First-principles data

crystal  symmetry  functional  bulk modulus [GPa]
Cs$_6$PbS$_4$  P6$_3$mc  r2SCAN+rVV10  17
Rb2NaRhF6  Fm-3m  r²SCAN  49
Y5Co2  C2/c  r²SCAN  47
Y2Rh3Al  R-3m  r²SCAN  138
VFe$_2$Ir$_5$  Fmm2  r²SCAN  287
Y3Sc2S7  Cm  r²SCAN  86
La2Pt2Au3  C2/m  r²SCAN  106
Mg$_2$ZrPt  F-43m  r²SCAN  110
Sc$_3$Zr$_3$In$_2$  Pmmm  r²SCAN  78
Zr$_6$CoSb$_2$  P-62m  r²SCAN  122
Ti$_4$GaAlC$_2$  P-6m2  r²SCAN  149
Co$_3$Cu  R-3m  r²SCAN  200
BiMo$_2$S$_2$  P2$_1$/m  r²SCAN  75
Hf$_2$CrFe$_3$  R-3m  r²SCAN  145
HfZrCoNi  Amm2  r²SCAN  148
La2Au3GaAl4  P-4m2  r²SCAN  99